Relaxed structures from a DFT study of Ti on Mg's site next to a vacancy of O in MgO (Fm-3m)

They can include metastable forms and reference structures, such as a clean host or a free molecule. Learned potentials proposed many of the starting structures, and made any amorphous part.

A periodic cell (Mg79O79Ti, charge +1, net moment 1 μB), relaxed in HSE06:
159
Lattice="4.2019 8.4039 -8.4039 8.4039 8.4039 4.2019 8.4039 -8.4039 4.2019" pbc="T T T"
Mg 4.202 6.28 -6.286
O 6.298 6.308 -6.309
Mg 8.404 6.301 -6.302
Mg 6.318 8.405 -6.264
Mg 8.408 10.507 -6.297
O 8.412 2.091 -4.202
Mg 10.473 2.14 -4.202
O 2.1 4.202 -4.203
Mg 4.202 4.198 -4.198
O 6.303 4.2 -4.202
Mg 8.396 4.209 -4.202
O 10.508 4.206 -4.203
O 4.202 6.302 -4.201
Mg 6.302 6.299 -4.197
O 8.401 6.305 -4.205
Mg 10.5 6.312 -4.203
O 6.298 8.404 -4.2
Mg 8.406 8.404 -4.198
O 10.501 8.405 -4.205
O 8.403 10.504 -4.203
Mg 10.504 10.501 -4.202
O 10.507 12.602 -4.203
Mg 6.303 0 -2.101
O 8.415 0.001 -2.113
Mg 10.489 0.001 -2.063
O 12.606 -0.013 -2.104
O 2.101 2.098 -2.102
Mg 4.206 2.104 -2.106
O 6.303 2.098 -2.101
Mg 8.399 2.104 -2.096
O 10.504 2.098 -2.1
Mg 12.606 2.114 -2.065
O 14.707 2.098 -2.099
O 4.201 4.2 -2.098
Mg 6.303 4.201 -2.101
O 8.405 4.2 -2.104
Mg 10.504 4.207 -2.097
O 12.606 4.202 -2.105
Mg 14.707 4.208 -2.096
O 6.303 6.301 -2.101
Mg 8.403 6.301 -2.104
O 10.504 6.303 -2.102
Mg 12.605 6.312 -2.097
O 14.708 6.305 -2.099
Mg 6.303 8.403 -2.101
O 8.403 8.403 -2.104
Mg 10.505 8.404 -2.105
O 12.605 8.405 -2.1
Mg 14.704 8.405 -2.102
O 16.819 8.404 -2.089
Mg 8.404 10.506 -2.104
O 10.504 10.504 -2.102
Mg 12.606 10.501 -2.101
O 14.709 10.503 -2.099
Mg 10.503 12.6 -2.099
O 12.606 12.603 -2.102
Mg 14.707 12.599 -2.098
Mg 6.305 -2.101 -0.001
O 8.406 -2.098 -0.002
Mg 10.504 -2.105 0.005
O 2.004 0.009 0
Mg 4.227 0 0
O 6.305 0 -0.003
Mg 8.402 0.001 0.005
O 10.509 0 0.002
Mg 12.605 -0.004 0.024
Mg 2.133 2.141 0
O 4.194 2.091 0
Mg 6.306 2.101 0
O 8.404 2.099 -0.001
Mg 10.501 2.105 0.01
O 12.606 2.098 0.002
Mg 14.71 2.106 0.01
Mg 4.209 4.209 0
O 6.302 4.2 0.001
Mg 8.404 4.198 -0.004
O 10.505 4.202 0.001
Mg 12.606 4.207 0.007
O 14.707 4.206 0.001
Mg 16.805 4.198 0
Mg 6.303 6.299 -0.005
O 8.403 6.302 -0.001
Mg 10.505 6.299 -0.005
O 12.603 6.306 0.002
Mg 14.704 6.303 0.001
O 16.82 6.315 0
Mg 18.898 6.263 0
Mg 8.404 8.4 -0.024
O 10.5 8.404 -0.002
Mg 12.607 8.405 -0.005
O 14.704 8.404 0.003
Mg 16.782 8.404 0
O 19.004 8.413 0
Mg 10.508 10.508 -0.009
O 12.605 10.503 0.001
Mg 14.703 10.505 0
O 4.201 -4.201 2.101
Mg 6.302 -4.196 2.096
O 8.403 -4.201 2.105
Mg 10.505 -4.197 2.097
O 6.301 -2.098 2.099
Mg 8.404 -2.092 2.097
O 10.505 -2.101 2.103
Mg 12.606 -2.103 2.104
O 4.19 0.001 2.089
Mg 6.305 0.001 2.102
O 8.404 0.001 2.1
Mg 10.504 0 2.105
O 12.607 -0.001 2.104
O 6.3 2.099 2.099
Mg 8.403 2.097 2.101
O 10.505 2.1 2.102
Mg 12.605 2.102 2.104
O 14.706 2.102 2.101
O 4.202 4.202 2.101
Mg 6.302 4.195 2.098
O 8.404 4.2 2.102
Mg 10.506 4.196 2.099
O 12.605 4.204 2.104
Mg 14.706 4.205 2.101
O 16.808 4.204 2.098
O 6.307 6.308 2.107
Mg 8.404 6.28 2.084
O 10.5 6.308 2.108
Mg 12.606 6.301 2.1
O 14.706 6.307 2.101
Mg 16.807 6.301 2.102
O 18.913 6.308 2.094
O 8.403 8.391 2.104
Mg 10.519 8.405 2.063
O 12.594 8.405 2.113
Ti 8.404 -8.372 4.202
O 10.501 -4.198 4.203
Mg 8.404 -4.15 4.202
O 8.404 -2.092 4.202
Mg 10.509 -2.092 4.203
O 12.608 -2.099 4.205
Mg 8.404 0.003 4.202
O 10.508 0.001 4.205
Mg 12.603 0 4.198
O 14.711 0 4.201
O 8.404 2.098 4.202
Mg 10.505 2.097 4.202
O 12.606 2.1 4.203
Mg 14.703 2.106 4.192
O 16.807 2.098 4.2
Mg 8.404 4.178 4.202
O 10.502 4.198 4.203
Mg 12.608 4.198 4.202
O 14.706 4.206 4.201
Mg 16.807 4.207 4.195
O 8.403 6.302 4.202
Mg 10.515 6.264 4.202
O 12.593 6.315 4.202
Mg 12.605 -2.103 6.302
Mg 14.691 0.001 6.264
Mg 12.601 2.104 6.297
O 14.706 2.098 6.301
Mg 16.807 2.114 6.267

A periodic cell (Mg79O79Ti, net moment 2 μB), relaxed in HSE06:
159
Lattice="4.2019 8.4039 -8.4039 8.4039 8.4039 4.2019 8.4039 -8.4039 4.2019" pbc="T T T"
Mg 4.201 6.302 -6.31
O 6.303 6.306 -6.302
Mg 6.32 8.406 -6.284
O 8.409 8.403 -6.299
Mg 8.41 10.507 -6.297
O 8.398 2.102 -4.203
Mg 10.485 2.106 -4.202
O 2.102 4.204 -4.205
Mg 4.202 4.203 -4.203
O 6.302 4.203 -4.203
Mg 8.398 4.205 -4.203
O 10.497 4.207 -4.202
O 4.201 6.301 -4.199
Mg 6.301 6.302 -4.201
O 8.402 6.304 -4.202
Mg 10.503 6.304 -4.202
O 6.304 8.404 -4.196
Mg 8.407 8.404 -4.198
O 10.506 8.403 -4.2
O 8.408 10.505 -4.196
Mg 10.506 10.505 -4.2
O 10.503 12.604 -4.201
Mg 6.303 -0.001 -2.101
O 8.398 0 -2.099
Mg 10.486 0.003 -2.083
O 12.605 -0.01 -2.067
O 2.12 2.102 -2.119
Mg 4.209 2.103 -2.105
O 6.303 2.101 -2.101
Mg 8.396 2.103 -2.097
O 10.485 2.102 -2.082
Mg 12.605 2.107 -2.081
O 14.725 2.102 -2.082
O 4.205 4.203 -2.101
Mg 6.303 4.204 -2.101
O 8.401 4.203 -2.101
Mg 10.503 4.2 -2.099
O 12.605 4.207 -2.093
Mg 14.708 4.2 -2.099
O 6.303 6.303 -2.101
Mg 8.404 6.301 -2.102
O 10.505 6.303 -2.101
Mg 12.605 6.304 -2.099
O 14.706 6.303 -2.101
Mg 16.807 6.302 -2.1
Mg 6.303 8.403 -2.101
O 8.405 8.404 -2.102
Mg 10.507 8.403 -2.102
O 12.607 8.403 -2.102
Mg 14.705 8.403 -2.104
Mg 8.406 10.507 -2.101
O 10.507 10.505 -2.101
Mg 12.607 10.505 -2.102
O 14.706 10.505 -2.103
Mg 10.506 12.607 -2.102
O 12.606 12.604 -2.099
Mg 14.705 12.607 -2.102
Mg 6.303 -2.103 0
O 8.403 -2.099 -0.001
Mg 10.505 -2.102 0.001
O 2.135 -0.01 0.001
Mg 4.215 -0.003 0.001
O 6.303 0 0.002
Mg 8.399 0 0.004
O 10.501 -0.001 0.005
Mg 12.604 -0.003 0.013
Mg 2.121 2.107 0.001
O 4.207 2.102 0.001
Mg 6.303 2.103 0.002
O 8.398 2.101 0.005
Mg 10.499 2.103 0.007
O 12.605 2.102 0.006
Mg 14.71 2.103 0.007
Mg 4.207 4.205 0.001
O 6.303 4.203 0.001
Mg 8.403 4.203 0.001
O 10.504 4.204 0.003
Mg 12.605 4.205 0.005
O 14.706 4.203 0.003
Mg 16.809 4.203 0.001
Mg 6.304 6.302 -0.001
O 8.404 6.301 -0.003
Mg 10.504 6.302 -0.001
O 12.606 6.305 0.002
Mg 14.706 6.301 0
O 16.804 6.301 0
Mg 18.915 6.302 0
Mg 8.405 8.401 -0.013
O 10.508 8.403 -0.005
Mg 12.61 8.404 -0.003
O 14.706 8.404 -0.001
Mg 16.794 8.401 -0.001
O 18.874 8.393 0
Mg 10.51 10.507 -0.007
O 12.611 10.505 -0.004
Mg 14.706 10.507 -0.002
O 4.199 -4.2 2.1
Mg 6.301 -4.204 2.099
O 8.404 -4.197 2.094
Mg 10.506 -4.204 2.1
Mg 4.202 -2.102 2.1
O 6.303 -2.101 2.101
Mg 8.404 -2.1 2.1
O 10.504 -2.101 2.102
Mg 12.605 -2.103 2.102
Mg 6.304 -0.001 2.104
O 8.402 -0.001 2.103
Mg 10.502 -0.001 2.102
O 12.604 0 2.102
O 6.303 2.101 2.104
Mg 8.402 2.101 2.102
O 10.502 2.101 2.101
Mg 12.603 2.103 2.102
O 14.706 2.101 2.101
O 4.204 4.204 2.102
Mg 6.304 4.203 2.103
O 8.403 4.2 2.099
Mg 10.503 4.204 2.102
O 12.605 4.203 2.101
Mg 14.706 4.204 2.101
O 16.808 4.203 2.101
O 6.302 6.306 2.1
Mg 8.404 6.302 2.108
O 10.506 6.306 2.101
Mg 12.606 6.302 2.103
O 14.706 6.303 2.101
Mg 16.807 6.302 2.099
O 18.907 6.306 2.102
O 8.404 8.393 2.067
Mg 10.523 8.406 2.083
O 12.611 8.404 2.099
Ti 8.403 -8.267 4.202
Mg 8.404 -4.195 4.202
O 10.512 -4.197 4.202
O 8.404 -2.102 4.202
Mg 10.506 -2.1 4.202
O 12.607 -2.099 4.202
Mg 8.404 -0.001 4.202
O 10.503 -0.001 4.201
Mg 12.602 0 4.198
O 14.705 0 4.197
O 8.404 2.1 4.202
Mg 10.504 2.101 4.2
O 12.601 2.101 4.196
Mg 14.702 2.103 4.195
O 16.808 2.102 4.196
Mg 8.404 4.197 4.202
O 10.506 4.2 4.202
Mg 12.604 4.203 4.201
O 14.706 4.203 4.199
Mg 16.808 4.205 4.197
O 8.404 6.272 4.202
Mg 10.498 6.302 4.202
O 12.609 6.301 4.202
O 12.6 -0.001 6.3
Mg 14.689 0.003 6.285
Mg 12.598 2.103 6.297
O 14.688 2.102 6.284
Mg 16.808 2.106 6.283

A periodic cell (Mg79O79Ti, charge -1, net moment 3 μB), relaxed in HSE06:
159
Lattice="4.2019 8.4039 -8.4039 8.4039 8.4039 4.2019 8.4039 -8.4039 4.2019" pbc="T T T"
Mg 4.203 8.403 -8.402
O 8.403 4.21 -6.285
Mg 4.202 6.297 -6.306
O 6.304 6.3 -6.305
Mg 6.309 8.401 -6.305
O 8.401 2.107 -4.185
Mg 10.51 2.099 -4.194
O 12.619 2.103 -4.188
Mg 4.201 4.206 -4.2
O 6.299 4.206 -4.194
Mg 8.401 4.201 -4.197
O 10.504 4.203 -4.194
O 4.202 6.291 -4.219
Mg 6.301 6.306 -4.2
O 8.405 6.303 -4.201
Mg 10.501 6.297 -4.202
O 12.588 6.291 -4.202
O 6.317 8.402 -4.22
Mg 8.405 8.403 -4.203
O 10.501 8.403 -4.207
Mg 12.583 8.4 -4.204
O 8.418 10.507 -4.215
Mg 10.504 10.509 -4.206
O 12.589 10.511 -4.204
O 10.504 12.609 -4.203
O 12.605 14.707 -4.2
O 8.398 -0.001 -2.097
Mg 10.504 -0.002 -2.101
O 12.611 -0.001 -2.104
O 2.103 2.103 -2.093
Mg 4.198 2.105 -2.098
O 6.295 2.103 -2.098
Mg 8.399 2.105 -2.1
O 10.504 2.103 -2.101
Mg 12.61 2.105 -2.101
O 14.714 2.103 -2.103
O 4.2 4.204 -2.101
Mg 6.298 4.211 -2.098
O 8.402 4.205 -2.1
Mg 10.505 4.205 -2.101
O 12.607 4.205 -2.101
Mg 14.711 4.211 -2.103
O 6.307 6.304 -2.104
Mg 8.402 6.308 -2.097
O 10.504 6.302 -2.101
Mg 12.607 6.308 -2.104
O 14.702 6.304 -2.097
O 8.421 8.403 -2.111
Mg 10.505 8.402 -2.101
O 12.588 8.403 -2.09
Mg 14.716 8.414 -2.112
Mg 8.411 10.503 -2.106
O 10.505 10.507 -2.101
Mg 12.598 10.503 -2.096
O 14.66 10.513 -2.056
Mg 16.807 10.489 -2.089
Mg 10.505 12.609 -2.101
O 12.598 12.607 -2.101
Mg 14.705 12.595 -2.1
O 16.806 8.374 -1.983
O 10.505 -4.199 0.002
Mg 6.301 -2.109 0.001
O 8.404 -2.101 -0.001
Mg 10.508 -2.096 0.002
O 2.107 -0.002 0.005
Mg 4.202 -0.005 0
O 6.297 -0.002 -0.004
Mg 8.403 -0.001 -0.001
O 10.494 -0.001 -0.017
Mg 12.608 -0.004 -0.022
Mg 2.104 2.105 0.004
O 4.202 2.103 0
Mg 6.3 2.105 -0.004
O 8.39 2.103 -0.014
Mg 10.499 2.099 -0.008
O 12.608 2.107 -0.016
Mg 14.715 2.1 -0.007
Mg 4.202 4.215 0
O 6.303 4.204 -0.001
Mg 8.402 4.206 -0.001
O 10.505 4.203 -0.007
Mg 12.608 4.201 -0.004
O 14.71 4.206 -0.007
Mg 16.808 4.206 -0.002
Mg 6.292 6.326 0.001
O 8.421 6.291 0.001
Mg 10.508 6.297 0.001
O 12.604 6.303 0
Mg 14.708 6.306 -0.001
O 16.807 6.291 0.017
Mg 18.905 6.308 -0.002
Mg 8.426 8.4 0.003
O 10.508 8.403 0.006
Mg 12.604 8.403 0.001
O 14.692 8.402 0.019
Mg 16.805 8.4 0.023
O 18.919 8.403 0.018
Mg 10.505 10.509 0.005
O 12.592 10.507 0.014
Mg 14.698 10.504 0.008
O 12.607 -0.03 1.983
Mg 6.303 -4.213 2.103
O 8.411 -4.198 2.104
Mg 10.507 -4.193 2.105
Mg 4.201 -2.109 2.1
O 6.3 -2.104 2.1
Mg 8.405 -2.098 2.103
O 10.501 -2.1 2.097
Mg 12.606 -2.078 2.112
O 4.206 -0.002 2.095
Mg 6.3 -0.003 2.095
O 8.385 -0.002 2.087
Mg 10.516 0.011 2.111
Mg 14.697 0.011 2.112
Mg 4.205 2.105 2.098
O 6.3 2.103 2.094
Mg 8.396 2.1 2.092
O 10.459 2.109 2.055
Mg 12.606 2.085 2.09
O 14.753 2.109 2.056
O 4.203 4.204 2.101
Mg 6.3 4.211 2.097
O 8.396 4.206 2.098
Mg 10.504 4.191 2.1
O 12.606 4.21 2.084
Mg 14.708 4.191 2.101
O 16.815 4.203 2.102
O 6.306 6.304 2.106
Mg 8.402 6.306 2.099
O 10.507 6.3 2.103
Mg 12.606 6.295 2.103
O 14.705 6.3 2.104
Mg 16.807 6.297 2.105
O 18.908 6.302 2.101
O 8.422 8.402 2.116
Mg 10.507 8.401 2.107
O 12.601 8.402 2.107
Mg 14.7 8.401 2.104
Mg 8.406 -4.198 4.203
O 10.504 -4.199 4.204
Mg 10.515 -2.078 4.202
O 12.606 -2.116 4.202
O 10.387 -0.03 4.201
O 14.824 -0.03 4.203
Ti 12.605 0.245 4.202
Mg 10.493 2.085 4.201
Mg 14.718 2.085 4.203
O 16.824 2.107 4.205
Mg 8.399 4.201 4.2
O 10.487 4.21 4.202
Mg 12.605 4.162 4.202
O 14.724 4.21 4.203
Mg 16.812 4.201 4.205
Mg 10.506 6.295 4.202
O 12.605 6.294 4.202
Mg 12.605 -2.078 6.293
Mg 14.695 0.011 6.293
O 14.752 2.109 6.349
Mg 16.815 2.1 6.312

A periodic cell (Mg79O79Ti, charge +1, net moment 1 μB), relaxed in DD-r2SCAN (33.3% exact exchange):
159
Lattice="4.1658 8.3316 -8.3316 8.3316 8.3316 4.1658 8.3316 -8.3316 4.1658" pbc="T T T"
O 6.244 6.255 -6.254
O 8.331 4.167 -6.248
Mg 4.165 6.226 -6.23
Mg 8.332 6.248 -6.247
Mg 6.265 8.333 -6.209
Mg 8.337 10.418 -6.242
O 8.337 2.075 -4.166
Mg 10.377 2.122 -4.166
Mg 4.165 4.163 -4.162
O 6.248 4.165 -4.166
Mg 8.323 4.174 -4.166
O 10.418 4.169 -4.166
O 4.165 6.249 -4.164
Mg 6.248 6.245 -4.16
O 8.329 6.251 -4.168
Mg 10.41 6.258 -4.166
O 6.244 8.332 -4.163
Mg 8.334 8.333 -4.161
O 10.411 8.333 -4.168
O 8.33 10.414 -4.166
Mg 10.414 10.412 -4.165
O 10.416 12.495 -4.166
Mg 6.248 0.001 -2.082
O 8.341 0.002 -2.093
O 12.497 -0.011 -2.081
O 2.083 2.08 -2.084
Mg 4.171 2.087 -2.087
O 6.248 2.081 -2.082
Mg 8.325 2.087 -2.077
O 10.414 2.08 -2.081
O 14.58 2.081 -2.08
O 4.164 4.164 -2.079
Mg 6.248 4.166 -2.082
O 8.332 4.164 -2.086
Mg 10.413 4.171 -2.079
O 12.497 4.166 -2.086
Mg 14.581 4.172 -2.077
O 6.248 6.248 -2.082
Mg 8.331 6.247 -2.085
O 10.414 6.249 -2.084
Mg 12.497 6.258 -2.079
O 14.581 6.251 -2.08
Mg 6.248 8.331 -2.082
O 8.33 8.332 -2.086
Mg 10.415 8.333 -2.086
O 12.496 8.333 -2.082
Mg 14.577 8.333 -2.084
O 16.673 8.333 -2.072
Mg 8.332 10.416 -2.086
O 10.414 10.415 -2.083
Mg 12.497 10.412 -2.083
O 14.581 10.413 -2.081
Mg 10.413 12.493 -2.08
O 12.497 12.496 -2.083
Mg 14.58 12.492 -2.079
Mg 10.397 0.002 -2.044
Mg 12.497 2.098 -2.042
O 10.413 -4.165 0
Mg 6.25 -2.082 0
O 8.333 -2.08 -0.001
Mg 10.413 -2.086 0.006
O 1.999 0.009 0.001
Mg 4.188 0 0.001
O 6.25 0.001 -0.002
Mg 8.328 0.001 0.006
O 10.417 0.001 0.003
Mg 12.496 -0.003 0.024
Mg 2.12 2.122 0.001
O 4.159 2.075 0.001
Mg 6.251 2.084 0.001
O 8.331 2.082 0
Mg 10.41 2.087 0.011
O 12.497 2.082 0.004
Mg 14.583 2.088 0.011
Mg 4.173 4.174 0.001
O 6.248 4.165 0.001
Mg 8.331 4.163 -0.003
O 10.415 4.167 0.001
Mg 12.497 4.172 0.008
O 14.58 4.17 0.001
Mg 16.66 4.163 0.001
Mg 6.248 6.245 -0.005
O 8.331 6.249 -0.001
Mg 10.414 6.246 -0.005
Mg 14.578 6.25 0.001
Mg 18.734 6.212 0
O 12.495 6.252 0.003
O 16.674 6.26 0
Mg 8.331 8.328 -0.023
O 10.411 8.332 -0.002
Mg 12.499 8.333 -0.005
O 14.578 8.332 0.003
Mg 16.64 8.332 0
O 18.829 8.341 0
Mg 10.418 10.419 -0.01
O 12.496 10.413 0.001
Mg 14.577 10.416 0
Mg 10.431 8.333 2.045
Mg 6.247 -4.16 2.078
O 8.331 -4.166 2.087
Mg 10.415 -4.16 2.08
O 6.247 -2.08 2.082
Mg 8.331 -2.074 2.08
O 10.414 -2.082 2.085
Mg 12.497 -2.084 2.086
O 4.155 0.001 2.073
Mg 6.25 0.001 2.085
O 8.331 0.001 2.083
Mg 10.413 0.001 2.088
O 12.497 0 2.087
O 6.246 2.082 2.082
Mg 8.33 2.08 2.084
O 10.414 2.083 2.085
Mg 12.496 2.085 2.087
O 14.58 2.085 2.083
Mg 6.248 4.16 2.08
O 8.331 4.165 2.084
Mg 10.415 4.161 2.081
O 12.496 4.169 2.086
Mg 14.58 4.169 2.083
O 16.664 4.169 2.081
Mg 8.331 6.226 2.065
Mg 12.498 6.248 2.082
Mg 16.661 6.248 2.085
O 6.252 6.255 2.089
O 10.41 6.255 2.09
O 14.58 6.253 2.083
O 18.75 6.255 2.077
O 8.331 8.321 2.082
O 12.487 8.333 2.094
Ti 8.331 -8.293 4.166
O 10.41 -4.162 4.167
Mg 8.331 -4.113 4.166
O 8.331 -2.074 4.166
Mg 10.418 -2.073 4.167
O 12.499 -2.081 4.169
Mg 8.331 0.003 4.166
O 10.417 0.001 4.169
Mg 12.494 0.001 4.162
O 14.583 0.001 4.164
O 8.331 2.081 4.166
Mg 10.414 2.08 4.166
O 12.498 2.083 4.167
Mg 14.576 2.088 4.156
O 16.662 2.082 4.163
Mg 8.331 4.145 4.166
O 10.412 4.163 4.167
Mg 12.499 4.163 4.166
O 14.58 4.17 4.166
Mg 16.662 4.172 4.159
O 8.331 6.249 4.166
Mg 10.426 6.212 4.167
O 12.486 6.26 4.166
O 12.497 -4.165 6.249
Mg 12.496 -2.084 6.248
Mg 14.563 0.002 6.21
Mg 12.491 2.086 6.243
O 14.579 2.081 6.247
Mg 16.662 2.098 6.209

A periodic cell (Mg79O79Ti, net moment 2 μB), relaxed in DD-r2SCAN (33.3% exact exchange):
159
Lattice="4.1658 8.3316 -8.3316 8.3316 8.3316 4.1658 8.3316 -8.3316 4.1658" pbc="T T T"
Mg 4.165 6.247 -6.253
O 8.328 4.167 -6.249
O 6.249 6.252 -6.247
Mg 6.267 8.333 -6.229
O 8.337 8.331 -6.244
Mg 8.338 10.416 -6.242
O 8.323 2.085 -4.166
Mg 10.389 2.089 -4.166
O 2.083 4.167 -4.168
Mg 4.166 4.167 -4.166
O 6.247 4.167 -4.166
Mg 8.325 4.169 -4.166
O 10.406 4.171 -4.166
O 4.165 6.246 -4.161
Mg 6.246 6.248 -4.164
O 8.33 6.25 -4.165
Mg 10.413 6.249 -4.165
O 6.251 8.331 -4.159
Mg 8.335 8.331 -4.161
O 10.416 8.331 -4.164
O 8.335 10.414 -4.16
Mg 10.415 10.415 -4.163
O 10.412 12.495 -4.165
Mg 6.248 -0.001 -2.082
O 8.324 0 -2.08
Mg 10.395 0.002 -2.064
O 2.1 2.083 -2.099
Mg 4.172 2.085 -2.086
O 6.248 2.083 -2.082
Mg 8.324 2.085 -2.078
O 10.396 2.083 -2.065
Mg 12.496 2.089 -2.058
O 14.597 2.083 -2.065
O 4.168 4.166 -2.082
Mg 6.248 4.167 -2.082
O 8.328 4.166 -2.083
Mg 10.412 4.164 -2.081
O 12.496 4.171 -2.075
Mg 14.581 4.164 -2.081
O 6.248 6.249 -2.082
Mg 8.331 6.246 -2.083
O 10.414 6.248 -2.083
Mg 12.497 6.249 -2.081
O 14.579 6.248 -2.083
Mg 16.661 6.247 -2.082
Mg 6.248 8.331 -2.082
O 8.333 8.331 -2.083
Mg 10.417 8.331 -2.084
O 12.498 8.331 -2.084
Mg 14.578 8.331 -2.085
Mg 8.333 10.416 -2.083
O 10.416 10.414 -2.083
Mg 12.499 10.415 -2.084
O 14.579 10.414 -2.085
Mg 10.415 12.499 -2.084
O 12.497 12.495 -2.08
Mg 14.578 12.499 -2.084
O 12.496 -0.009 -2.04
Mg 6.249 -2.085 0.001
O 8.331 -2.082 -0.001
Mg 10.415 -2.084 0.002
O 2.125 -0.009 0.001
Mg 4.18 -0.003 0.002
O 6.249 0 0.002
Mg 8.327 0 0.004
O 10.409 -0.001 0.007
Mg 12.496 -0.003 0.015
Mg 2.107 2.089 0.001
O 4.173 2.085 0.002
Mg 6.249 2.085 0.003
O 8.326 2.083 0.005
Mg 10.408 2.085 0.008
O 12.496 2.085 0.008
Mg 14.584 2.085 0.008
Mg 4.171 4.169 0.001
O 6.249 4.167 0.001
Mg 8.33 4.167 0.001
O 10.413 4.167 0.003
Mg 12.496 4.169 0.006
O 14.58 4.166 0.003
Mg 16.663 4.167 0.001
Mg 6.25 6.248 -0.001
O 8.331 6.246 -0.004
Mg 10.413 6.247 -0.001
O 12.497 6.25 0.002
Mg 14.579 6.246 0
O 16.658 6.246 0
Mg 18.751 6.247 0
Mg 8.332 8.329 -0.014
O 10.418 8.331 -0.006
Mg 12.501 8.331 -0.003
O 14.579 8.331 -0.001
Mg 16.648 8.329 -0.001
O 18.703 8.322 0
Mg 10.42 10.416 -0.007
O 12.502 10.414 -0.004
Mg 14.579 10.416 -0.002
O 8.331 8.322 2.041
Mg 6.247 -4.168 2.082
O 8.331 -4.161 2.076
Mg 10.416 -4.168 2.082
Mg 4.166 -2.084 2.083
O 6.249 -2.084 2.084
Mg 8.331 -2.082 2.082
O 10.414 -2.084 2.084
Mg 12.497 -2.085 2.084
Mg 6.25 -0.001 2.086
O 8.329 -0.001 2.085
Mg 10.411 -0.001 2.085
O 12.495 0 2.084
O 6.249 2.083 2.086
Mg 8.329 2.083 2.085
O 10.411 2.083 2.084
Mg 12.494 2.085 2.084
O 14.58 2.083 2.083
O 4.168 4.167 2.084
Mg 6.25 4.167 2.085
O 8.331 4.163 2.081
Mg 10.412 4.167 2.085
O 12.496 4.167 2.084
Mg 14.58 4.167 2.083
O 16.663 4.167 2.083
Mg 8.331 6.247 2.089
Mg 12.498 6.248 2.085
O 14.58 6.249 2.083
Mg 16.661 6.248 2.082
O 6.247 6.252 2.082
O 10.415 6.252 2.083
O 18.744 6.252 2.084
Mg 10.433 8.333 2.065
O 12.503 8.331 2.081
Ti 8.331 -8.195 4.166
Mg 8.331 -4.159 4.166
O 10.422 -4.161 4.167
O 8.331 -2.084 4.166
Mg 10.415 -2.082 4.166
O 12.498 -2.082 4.166
Mg 8.331 -0.001 4.166
O 10.412 -0.001 4.165
Mg 12.493 0 4.162
O 14.577 0 4.16
O 8.331 2.082 4.166
Mg 10.413 2.083 4.165
O 12.492 2.083 4.161
Mg 14.576 2.085 4.159
O 16.664 2.085 4.159
Mg 8.331 4.162 4.166
O 10.416 4.163 4.166
Mg 12.496 4.167 4.166
O 14.58 4.166 4.164
Mg 16.663 4.169 4.161
O 8.331 6.216 4.166
Mg 10.409 6.247 4.167
O 12.501 6.246 4.167
O 12.49 -0.001 6.245
Mg 14.561 0.002 6.23
Mg 12.489 2.085 6.243
O 14.562 2.083 6.232
Mg 16.663 2.089 6.225
